MnFeSn4 in I422
functional: r2SCAN, for the best-conducting or the mean polarisation
remark: above a zero of ε1 at 0.44 eV that is too damped to count
lowest plasmon resonance energy (max-conductivity or avg. polarization): 15.09 eV

NbIr2 in I4_1/amd
functional: r2SCAN, for the best-conducting or the mean polarisation
remark: above a zero of ε1 at 0.72 eV that is too damped to count
lowest plasmon resonance energy (max-conductivity or avg. polarization): 13.74 eV

InNb3N4 in Pm-3m, wavelength: 800, thickness: 10
functional: PBEsol, for the best-conducting or the mean polarisation
remark: above a zero of ε1 at 2.87 eV that is too damped to count
lowest plasmon resonance energy (max-conductivity or avg. polarization): 13.80 eV

Zr3Mn4Ge4 in Immm
functional: r2SCAN, for the best-conducting or the mean polarisation
remark: above a zero of ε1 at 0.81 eV that is too damped to count
lowest plasmon resonance energy (max-conductivity or avg. polarization): 17.76 eV

cubic BaFeO3 in Pm-3m
functional: r2SCAN, for the best-conducting or the mean polarisation
remark: above a zero of ε1 at 0.90 eV that is too damped to count
lowest plasmon resonance energy (max-conductivity or avg. polarization): 3.75 eV

LuCo3Be2 in P6/mmm, wavelength: 633, thickness: 10
functional: PBEsol, for the best-conducting or the mean polarisation
remark: above a zero of ε1 at 7.99 eV that is too damped to count
lowest plasmon resonance energy (max-conductivity or avg. polarization): 14.54 eV

NaB6 in Pm-3m, wavelength: 800, thickness: 10
functional: PBEsol, for the best-conducting or the mean polarisation
lowest plasmon resonance energy (max-conductivity or avg. polarization): 2.14 eV

In5Bi3 in I4/mcm
functional: r2SCAN, for the best-conducting or the mean polarisation
lowest plasmon resonance energy (max-conductivity or avg. polarization): 11.75 eV

rocksalt zirconium nitride in Fm-3m
functional: r2SCAN, for the best-conducting or the mean polarisation
lowest plasmon resonance energy (max-conductivity or avg. polarization): 3.24 eV

Zr6N5 in C2/m
functional: r2SCAN, for the best-conducting or the mean polarisation
remark: above a zero of ε1 at 3.67 eV that is too damped to count
lowest plasmon resonance energy (max-conductivity or avg. polarization): 14.42 eV

Sr2SnBi2 in Immm, wavelength: 1550, thickness: 10
functional: PBEsol, for the best-conducting or the mean polarisation
lowest plasmon resonance energy (max-conductivity or avg. polarization): 10.61 eV

Hf4NbN4 in I4/m
functional: r2SCAN, for the best-conducting or the mean polarisation
remark: above a zero of ε1 at 0.62 eV that is too damped to count
lowest plasmon resonance energy (max-conductivity or avg. polarization): 19.43 eV

Ru2FeSi in Fm-3m
functional: r2SCAN, for the best-conducting or the mean polarisation
remark: above a zero of ε1 at 0.89 eV that is too damped to count
lowest plasmon resonance energy (max-conductivity or avg. polarization): 20.42 eV

V6Mo5Fe in Immm
functional: r2SCAN, for the best-conducting or the mean polarisation
remark: above a zero of ε1 at 2.73 eV that is too damped to count
lowest plasmon resonance energy (max-conductivity or avg. polarization): 11.16 eV

Y3SnSe2 in C2/c
functional: r2SCAN, for the best-conducting or the mean polarisation
remark: above a zero of ε1 at 1.13 eV that is too damped to count
lowest plasmon resonance energy (max-conductivity or avg. polarization): 14.95 eV

Sc2ZrN3 in C2/m
functional: r2SCAN, for the best-conducting or the mean polarisation
lowest plasmon resonance energy (max-conductivity or avg. polarization): 2.02 eV

Hf6CN2 in P-31m
functional: r2SCAN, for the best-conducting or the mean polarisation
remark: above a zero of ε1 at 1.78 eV that is too damped to count
lowest plasmon resonance energy (max-conductivity or avg. polarization): 19.37 eV

TbWC2 in Pnma
functional: r2SCAN, for the best-conducting or the mean polarisation
remark: above a zero of ε1 at 1.22 eV that is too damped to count
lowest plasmon resonance energy (max-conductivity or avg. polarization): 17.05 eV

La2Te in I4/mmm
functional: r2SCAN+rVV10, for the best-conducting or the mean polarisation
remark: above a zero of ε1 at 2.91 eV that is too damped to count
lowest plasmon resonance energy (max-conductivity or avg. polarization): 11.91 eV

Sr2InGe in P2_1/m
functional: r2SCAN, for the best-conducting or the mean polarisation
remark: above a zero of ε1 at 0.81 eV that is too damped to count
lowest plasmon resonance energy (max-conductivity or avg. polarization): 11.46 eV

NaZn2Al4 in Cmmm
functional: r2SCAN, for the best-conducting or the mean polarisation
lowest plasmon resonance energy (max-conductivity or avg. polarization): 13.23 eV

ZrNb5C5 in C2/m
functional: r2SCAN, for the best-conducting or the mean polarisation
remark: above a zero of ε1 at 0.95 eV that is too damped to count
lowest plasmon resonance energy (max-conductivity or avg. polarization): 22.41 eV

Ta5W3 in P4/mmm, wavelength: 1800, thickness: 10
functional: r2SCAN+rVV10, for the best-conducting or the mean polarisation
remark: above a zero of ε1 at 1.70 eV that is too damped to count
lowest plasmon resonance energy (max-conductivity or avg. polarization): 23.66 eV

Ni6GaAs in P4/mmm, wavelength: 1240, thickness: 10
functional: r2SCAN, for the best-conducting or the mean polarisation
remark: above a zero of ε1 at 0.25 eV that is too damped to count
lowest plasmon resonance energy (max-conductivity or avg. polarization): 18.61 eV

Ti4CO5 in C2/m
functional: r2SCAN+rVV10, for the best-conducting or the mean polarisation
remark: above a zero of ε1 at 1.62 eV that is too damped to count
lowest plasmon resonance energy (max-conductivity or avg. polarization): 12.51 eV

ErCu4Ge2 in P4_2/mnm
functional: r2SCAN, for the best-conducting or the mean polarisation
remark: above a zero of ε1 at 3.02 eV that is too damped to count
lowest plasmon resonance energy (max-conductivity or avg. polarization): 16.65 eV

Zr3Al3C5 in P63/mmc, wavelength: 555, thickness: 200
functional: PBEsol, for the best-conducting or the mean polarisation
lowest plasmon resonance energy (max-conductivity or avg. polarization): 0.95 eV
photon energy for an interband contribution of 1 to the imaginary permittivity (light polarized along the best-conducting direction or polarization-averaged): 0.99 eV

Chevrel-phase Mo3S4
functional: r2SCAN, for the best-conducting or the mean polarisation
remark: above a zero of ε1 at 0.59 eV that is too damped to count
lowest plasmon resonance energy (max-conductivity or avg. polarization): 22.35 eV

Sr3Ni4Zn4 in I-43m
functional: r2SCAN, for the best-conducting or the mean polarisation
lowest plasmon resonance energy (max-conductivity or avg. polarization): 11.14 eV

PbHgSe in Cmme, wavelength: 633, thickness: 10
functional: r2SCAN, for the best-conducting or the mean polarisation
remark: above a zero of ε1 at 0.72 eV that is too damped to count
lowest plasmon resonance energy (max-conductivity or avg. polarization): 12.76 eV

Hf3Zn3N in Fd-3m
functional: r2SCAN, for the best-conducting or the mean polarisation
remark: above a zero of ε1 at 0.50 eV that is too damped to count
lowest plasmon resonance energy (max-conductivity or avg. polarization): 15.54 eV

Zr2ZnAl3 in P6_3/mmc
functional: r2SCAN+rVV10, for the best-conducting or the mean polarisation
remark: above a zero of ε1 at 0.78 eV that is too damped to count
lowest plasmon resonance energy (max-conductivity or avg. polarization): 16.25 eV